Ca6O5F in C2/m; r²SCAN; stiffness matrix element C44: 77.0 GPa; stiffness matrix element C55: 77.1 GPa; stiffness matrix element C66: 71.6 GPa; stiffness matrix element C15: -6.3 GPa; stiffness matrix element C25: 8.3 GPa; stiffness matrix element C35: 0.9 GPa
alpha-Rb2C2O4; r²SCAN; stiffness matrix element C46: 1.8 GPa
Sn4Sb2TeSe in Fmm2; r²SCAN+rVV10; stiffness matrix element C11: 75.7 GPa; stiffness matrix element C12: 26.3 GPa; stiffness matrix element C13: 43.5 GPa; stiffness matrix element C22: 103 GPa; stiffness matrix element C23: 25.1 GPa; stiffness matrix element C33: 66.5 GPa
LaY2MgN in P4/mmm; r²SCAN; stiffness matrix element C11: 119 GPa; stiffness matrix element C12: 54.0 GPa; stiffness matrix element C13: 33.5 GPa; stiffness matrix element C33: 136 GPa; stiffness matrix element C44: 47.8 GPa; stiffness matrix element C66: 49.7 GPa
C11H9F2NO2 in P-1, No. 2; r²SCAN+rVV10; stiffness matrix element C11: 16.7 GPa; stiffness matrix element C12: 9.8 GPa; stiffness matrix element C13: 9.8 GPa; stiffness matrix element C22: 17.5 GPa; stiffness matrix element C23: 9.5 GPa; stiffness matrix element C33: 38.2 GPa
Ca3MnO4 in C2/m, No. 12; r²SCAN+U; stiffness matrix element C11: 229 GPa; stiffness matrix element C12: 72.2 GPa; stiffness matrix element C13: 72.3 GPa; stiffness matrix element C22: 228 GPa; stiffness matrix element C23: 78.0 GPa; stiffness matrix element C33: 223 GPa
PtAuF6 in P-1, No. 2; r²SCAN; stiffness matrix element C45: -4.4 GPa; stiffness matrix element C46: -7.3 GPa; stiffness matrix element C56: 7.3 GPa
Bi12O16F5 in P-1, No. 2; r²SCAN; stiffness matrix element C44: 33.9 GPa; stiffness matrix element C55: 33.5 GPa; stiffness matrix element C66: 37.2 GPa; stiffness matrix element C14: 11.4 GPa; stiffness matrix element C15: 10.4 GPa; stiffness matrix element C16: -21.6 GPa
CrMoO4 in Cmmm, No. 65; r²SCAN+U; stiffness matrix element C44: 114 GPa; stiffness matrix element C55: 147 GPa; stiffness matrix element C66: 51.0 GPa
Sr2Pt3InSi4 in P-4m2; r²SCAN; stiffness matrix element C11: 180 GPa; stiffness matrix element C12: 68.8 GPa; stiffness matrix element C13: 86.7 GPa; stiffness matrix element C33: 185 GPa; stiffness matrix element C44: 51.3 GPa; stiffness matrix element C66: 33.0 GPa
Ag2PdF5 in Immm; r²SCAN; stiffness matrix element C44: 4.2 GPa; stiffness matrix element C55: 11.6 GPa; stiffness matrix element C66: 9.0 GPa
Cu2HgIn2S5 in Cm, No. 8; r²SCAN; stiffness matrix element C44: 30.9 GPa; stiffness matrix element C55: 28.6 GPa; stiffness matrix element C66: 14.7 GPa; stiffness matrix element C15: -3.0 GPa; stiffness matrix element C25: -3.8 GPa; stiffness matrix element C35: 10.7 GPa
PdN2Se in Cmcm, No. 63; r²SCAN+rVV10 (remark: elastically unstable); stiffness matrix element C44: 1.1 GPa; stiffness matrix element C55: 27.0 GPa; stiffness matrix element C66: -2.9 GPa
Pd8InBi2 in Immm, No. 71; r²SCAN; stiffness matrix element C44: 47.6 GPa; stiffness matrix element C55: 52.2 GPa; stiffness matrix element C66: 52.5 GPa
BaZrGeO5 in C2/c; r²SCAN (remark: elastically unstable); stiffness matrix element C46: 24.2 GPa
K2ZnCr4O14·2H2O in P-1, No. 2; r²SCAN; stiffness matrix element C44: 14.0 GPa; stiffness matrix element C55: 13.7 GPa; stiffness matrix element C66: 20.2 GPa; stiffness matrix element C14: 3.1 GPa; stiffness matrix element C15: 4.1 GPa; stiffness matrix element C16: 0.1 GPa